Simulation summary

| compound | space group | case | method | remark | result |
|---|---|---|---|---|---|
| single Pt atom adsorbed on the Ni(111) surface at a biaxial tensile strain of 1.5% | - | - | r2SCAN+rVV10 | this method missed its lab check on metal adatoms; the adatom is metastable, as it's lower once it enters or rearranges the surface | energy of adsorption from the free atom (negative for stable adsorption) -5.125 eV |
| cubic diindium trioxide | - | Mo-Ga pair (Mo_In–Ga_In), charge +2, spin 1/2, on the In site with 6 O at a mean 2.19 Å and the In site with 6 O at a mean 2.19 Å, about C1 symmetry, nucleus: In with 6 O at 2.15 to 2.35 Å, 3.36 Å from the atom with the most spin | HSE06 | the isotropic part lacks core polarization | smallest-magnitude principal component of the indium-115 hyperfine interaction 64.9 MHz; intermediate-magnitude principal value of the ¹¹⁵In hyperfine tensor 65.1 MHz; ¹¹⁵In hyperfine A-tensor eigenvalue with the largest absolute value 67.6 MHz |
| CH on Se's site in free-standing monolayer 1T-ZrSe2 | - | - | HSE06 | a carrier spreads over the cell; such sites, shapes and spins missed their lab check | total spin magnetization for charge state 0 1 Bohr magnetons |
| IrAl₃ | #194 | Na₃As-type, (112̄0)[11̄00] shear, other stress components relaxed | r2SCAN | - | interatomic distance of the most elongated Ir-Al neighbor pair at 17.5% applied shear strain 3.292 angstrom; interatomic distance of the most elongated Ir-Al neighbor pair at 18.7% applied shear strain 3.330 angstrom; interatomic distance of the most elongated Ir-Al neighbor pair at 19.2% applied shear strain 3.356 angstrom; interatomic distance of the most elongated Ir-Al neighbor pair at 19.7% applied shear strain 3.386 angstrom; interatomic distance of the most elongated Ir-Al neighbor pair at 20.1% applied shear strain 3.554 angstrom; interatomic distance of the most elongated Ir-Al neighbor pair at 21% applied shear strain 3.619 angstrom |
| surface dissociation step CH₂CCHC* + * → CHCCHC* + H* on Al/Ru-terminated RuAl(110) | - | - | harmonic transition-state theory on RPBE//rev-vdW-DF2 | - | log10 k_f(200 °C) in s⁻¹ 8.7; log10 k_f(300 °C) in s⁻¹ 9.4; log10 k_f(400 °C) in s⁻¹ 10.0; 300 °C reverse rate constant per site at unit coverages, log10(k/s⁻¹) 6.4 |
| HfC | Fm-3m | dissolved Os, rich limits set by the pure elements or spontaneous vacancies, ignoring other compounds | PBEsol on r2SCAN geometries | not checked against measurements | activation energy for interstitial diffusion at equilibrium under Hf-rich conditions, referenced to the most stable site 7.08 eV; activation energy for interstitial diffusion at equilibrium under C-rich conditions, referenced to the most stable site 8.30 eV |
| 2H-WSe2 (P63/mmc) with O on 1% of the Se sites (3.2×10²⁰ cm⁻³) | - | bulk layered crystal, periodic array of neutral dopants, at the undoped r2SCAN+rVV10 lattice, no spin-orbit coupling | LAK on r2SCAN+rVV10 geometries | not checked against measurements | number of mobile carriers per dopant in the bands of the host 0.00 |
| hydroxylated hexagonal La2O3(0001), with 10.0 OH per nm² | - | surface O atom (bonded to 3 La, and to Al of the adsorbate; 0.3 Å below the adsorbate-free surface's top heavy atom; one of 2 alike) beside the adsorbed product of the step O-H* + O-AlEt2* → (O)2AlEt* + C2H6 (earlier: AlEt3 monomer binds at O-H and loses Et as C2H6), coverage 0.83 per nm² | PBEsol ΔSCF on r2SCAN+rVV10 geometries | its lab check passed, but had no case like this; one of several forms of this termination; the surface is metastable, as it has a lower form; the substrate's O line converged slowly; the product may have lower forms; a little less sure, as it converged slowly | ΔBE(O 1s) vs. the substrate peak 0.37 eV |
| calcium difluoride (CaF₂) | #225 | Au interstitial, dopant-favourable growth limit, μ_Au − μ_Au(elemental) = 0 eV | r2SCAN with HSE06 band edges | a lower state may be missing; the guest may have taken a host atom's site; not checked against measurements | ΔE_f(q = +2) with the Fermi energy at the VBM -1.69 eV; ΔE_f(q = -1) with the Fermi energy at the VBM 11.98 eV |
| the gas-phase dissociation Ni(EtCp)H → NiH + EtCp | - | - | CCSD(T)//ωB97X-D3(BJ) | not checked against measurements | bond dissociation energy (BDE) at 0 K 3.15 eV |
| hydroxylated α-Al₂O₃(0001) with 15.3 bridging OH/nm² | - | reaction O-H* + (O)2Al(OiPr)* → (O)3Al* + iPrOH (later ligand exchange; following O-H* + AlMe2(OiPr) → O-AlMe(OiPr)* + CH4 and then O-H* + O-AlMe(OiPr)* → (O)2Al(OiPr)* + CH4; the grafted Al is bonded to two O and one OH of the surface), periodic surface cell, 1.37 nm² | r2SCAN+rVV10 | - | d(H–O) at the TS (bond formed) 1.20 angstrom; d(O–H) at the TS (bond cleaved) 1.28 angstrom; d(Al–O) at the TS (bond cleaved) 1.85 angstrom; lower bound on ν_imag at the transition state 1017 cm-1 |
| sinoite (disilicon dinitride oxide) | - | O-B pair (O_N–B_Si), C1 geometry, q = 0 | PBEsol at r2SCAN's lattice | - | length of the defect's B-O bond 1.387 angstrom; interatomic distance d_O–Si from the defect O, averaged over 2 adjacent Si atoms 1.654 angstrom |
| gas-phase dissociative ionization e⁻ + SiH(NMe2)3 → SiH(NMe2)2 + NMe2⁺ (rearranged) + 2 e⁻ | - | - | CCSD(T)//ωB97X-D3(BJ) | not checked against measurements | thermochemical onset at 0 K 9.93 eV |
| amorphous InGaZnO_x (In/Ga/Zn molar ratio 2/1/2) | - | Zn atom (bonded to 4 O at 1.94 to 2.01 Å), quenched structure 6, no defects | LAK on r2SCAN geometries | such values missed their lab check; a learned potential made the glass | ⁶⁷Zn NQCC (C_Q) 11.5 MHz |
| monoclinic zirconium(IV) oxide | - | H-C pair (Hᵢ–C_O), charge +3, on the O site with 3 Zr at 2.05 to 2.16 Å, atom: C with 1 H at 1.09 Å, 2 O at 1.44 to 1.46 Å and 3 Zr at 2.24 to 2.77 Å, part of the defect | r2SCAN ΔSCF | such values missed their lab check | initial-state term of ΔE_B(C 1s) (reference: interstitial C, defect charge +4) -4.60 eV |
| reaction Al(CH₃)₂Cl* → Al(CH₃)Cl* + CH₃* on Al/Ni-terminated NiAl(110) precovered with 1.2 iPr-amd per nm² | - | 1.64 nm² cell, iPr-amd: N,N'-diisopropylacetamidinate | rev-vdW-DF2 | the barrier may be too high, as the path starts above the reactants' lowest state; the saddle has no imaginary mode on a rigid slab | transition-state Al–C bond length for the bond being broken 3.02 angstrom; transition-state net Bader charge of the adsorbate 0.01 e; ZPE difference between transition state and initial state -0.03 eV |
| reaction Al(CH₃)₃* → Al(CH₃)₂* + CH₃* on Al-terminated Al₃Ta(110) precovered with 8.6 CH₃O per nm² | - | cell cross-section 1.4 nm^2 | harmonic transition-state theory on RPBE//rev-vdW-DF2 | the layer has a lower arrangement that the search missed; the saddle has no imaginary mode on a rigid slab; the surface itself rearranges; the layer rearranges into a higher form than its reference, and a lower one may exist; getting through the layer probably has a higher barrier | log10 of the unblocked reaction probability per gas-surface encounter at 300 °C (no blocking by the layer) -44.0 |
| Al substituting for Si at the Σ3 (112)[1-10] symmetric tilt grain boundary in fluorite CoSi2 | - | substituting on the most compressed Si site, one solute atom per 1.04 nm² | r2SCAN | not checked against measurements | solute binding energy relative to a substitutional site in bulk CoSi₂, negative if bound -0.26 eV |
| IrCl* on Al/Ir-terminated IrAl(110) precovered with 6.8 Al(CH₃)/nm² | - | cell cross-section 1.02 nm^2 | rev-vdW-DF2 | - | q_Bader(ads) -2.87 e; ΔWF on adsorption 1.02 eV; highest harmonic vibrational frequency of the adsorbate 293 cm-1 |
| regular Si atom (as a self-trapping site) near the interface of SiO2 on the polar faces of 4H-SiC | - | depth 1.4 Å in a-SiO₂ from interface 1 with the Si face (0001) of 4H-SiC, site with 4 O neighbours | HISS | one site in one model; shallow levels aren't counted | stable charge state q for all Fermi levels in the 4H-SiC gap 0.00 e |
| wurtzite zinc monoxide | #186 | Na-Ag pair (Na_Zn–Ag_Zn), charge -1, spin 1/2, about Cs symmetry, nucleus: Zn with 4 O at 1.92 to 1.97 Å, 3.27 Å from the atom with the most spin, mean of 2 alike | PBEsol on HSE06 geometries | sensitive to the k-mesh; the isotropic part lacks core polarization | isotropic hyperfine coupling constant of ⁶⁷Zn -6.31 MHz; ⁶⁷Zn dipolar hyperfine coupling T (A∥ = a_iso + 2T) -1.00 MHz |
| the aqueous reaction HF + SiF3(OHf(OH)3) → SiF4 + Hf(OH)4 | - | undissociated molecules at 1 mol/L in pure water, no explicit solvent | PBE0-D3(BJ)/SMD//B3LYP-D4 | checked against only a few measurements; the continuum hydrates HF too weakly | reaction free energy at 25 °C 17.5 kJ/mol |
| amorphous In-Zn oxide (In:Zn = 1:1) | - | O atom (neighbours Zn at 1.93 Å (which has 4 O), Zn at 1.94 Å (3 O), Zn at 2.15 Å (4 O), In at 2.22 Å (5 O); 2.66 Å from the defect) at an O vacancy holding one H (charge +1; as H on metal; the missing O was bonded to 1 In and 3 Zn; nearest metals In at 1.8 Å, Zn at 2.1 Å, Zn at 2.3 Å, Zn at 3.1 Å and Zn at 3.3 Å) | HSE06 ΔSCF on r2SCAN geometries | not checked against measurements; a learned potential made the glass; includes a lasting rearrangement of the glass; without the cell's charged background, about 0.2 eV higher per unit of positive charge | ΔBE(O 1s) relative to the O mean in the defect-free film 0.14 eV |
| W | Im-3m | ordered alloy with Ru on 1 of 16 W sites, neutral W15Ru cell of symmetry Pm-3m, in tension along [100], other stresses relaxed | r2SCAN | - | true stress σ at a tensile strain of 1% 3.98 GPa; true stress σ at a tensile strain of 2.5% 9.47 GPa; true stress σ at a tensile strain of 5% 17.2 GPa; true stress σ at a tensile strain of 7.5% 23.1 GPa; true stress σ at a tensile strain of 10% 26.8 GPa; true stress σ at a tensile strain of 12.5% 28.4 GPa |